compound & symmetry & case & theory & result \\
\hline
Nb5Pd4As4 & I4/m, no. 87 & - & r²SCAN & calculated bandgap energy 0.00 eV \\
CuNiGe2O6 & P-1, no. 2 & - & r²SCAN & magnetic moment 0.00 Bohr magnetons per atom \\
BaCaMgP2 & P3m1, no. 156 & - & r²SCAN & rigidity modulus 28 GPa; Young's modulus of elasticity 70 GPa \\
Li5Fe3Ti2O10 & P1, no. 1 & - & r²SCAN & average volume per atom 9.1 Å³ per atom \\
HfCo2Si2 & I4/mmm, no. 139 & - & r²SCAN & rigidity modulus 123 GPa; Young's modulus of elasticity 308 GPa \\
MoCoAs & Pnma & - & r²SCAN & rigidity modulus 98 GPa; Young's modulus of elasticity 254 GPa \\
h-ScRuSi & - & - & r²SCAN & direction-averaged CLTE at 300 K (full QHA with r2SCAN) 8.5 ppm/°C; percentage of the positive CTE contribution offset by negative-Grüneisen modes at 300 K (r2SCAN) 0.00 % \\
Y2GaSn & P21/m, no. 11 & (2 0 -1) surface plane & r²SCAN & work function 3.35 eV \\